Calculated properties

Al4 Cr1 Ti4 W1 (P4/m) by OFR2 => magnetic moment per atom 0.28 μB per atom
U2BiSbTe2 (P-4m2), 1 + 1 superlattice by HSE06 => magnetic moment per atom 0.96 μB per atom
PtMn2Ni2 (P4/m), 1 + 1 superlattice by r2SCAN => magnetic moment per atom 1.85 μB per atom
MnRhCoAl (F-43m) by PBEsol => magnetic moment per atom 1.01 μB per atom